First-principles data

Within DFT (r2SCAN), rhombohedral InAuO2 in No. 166 is found to have a single-axis rms displacement u_rms (Au, 298 K) of 0.096 Å, a single-axis rms displacement u_rms (In, 298 K) of 0.081 Å and a single-axis rms displacement u_rms (O, 298 K) of 0.086 Å.
Within r2SCAN + spin-orbit coupling, n-type conduction in cubic Ga8As7N in No. 216 (remark: The undoped crystal's own electrons and holes change the coefficient by 10 μV/K or more up to 10²⁰ per cm³ at 300 K, up to 10²⁰ at 600 K and up to 10²⁰ at 900 K, and the second set's often at heavier doping and lower temperature too. Those values, of which some even have their sign reversed, hang on the overlap, and on giving electrons and holes the same relaxation time. r2SCAN can close a real gap. HSE06 gives these bands no gap) is found to have an absolute Seebeck coefficient S(T = 300 K) at doping level N = 1e+18 cm⁻³ of -38 μV K⁻¹, an absolute Seebeck coefficient S(T = 300 K) at doping level N = 1e+19 cm⁻³ of -45 μV K⁻¹, an absolute Seebeck coefficient S(T = 300 K) at doping level N = 1e+20 cm⁻³ of -61 μV K⁻¹ and an absolute Seebeck coefficient S(T = 300 K) at doping level N = 1e+21 cm⁻³ of -12 μV K⁻¹.
Within HSE06 + spin-orbit coupling, n-type conduction in orthorhombic GaLa3O6 in No. 36 is found to have an absolute Seebeck coefficient S(T = 900 K) at doping level N = 1e+18 cm⁻³ of -567 μV K⁻¹, an absolute Seebeck coefficient S(T = 900 K) at doping level N = 1e+19 cm⁻³ of -370 μV K⁻¹, an absolute Seebeck coefficient S(T = 900 K) at doping level N = 1e+20 cm⁻³ of -185 μV K⁻¹ and an absolute Seebeck coefficient S(T = 900 K) at doping level N = 1e+21 cm⁻³ of -62 μV K⁻¹.
Within r2SCAN + spin-orbit coupling, p-type carriers in Janus SnSeS in No. 156 (remark: The undoped crystal's own electrons and holes change the coefficient by 10 μV/K or more up to 10¹⁸ per cm³ at 900 K, and the second set's often at heavier doping and lower temperature too. Those values hang on the gap, and on giving electrons and holes the same relaxation time. r2SCAN usually makes a gap too narrow. HSE06 gives these bands a gap of 1.48 eV) is found to have a maximum power factor divided by relaxation time at 300 K of 15 ×10¹⁰ W/(m K² s), a maximum power factor divided by relaxation time at 600 K of 39 ×10¹⁰ W/(m K² s) and a maximum power factor divided by relaxation time at 900 K of 68 ×10¹⁰ W/(m K² s).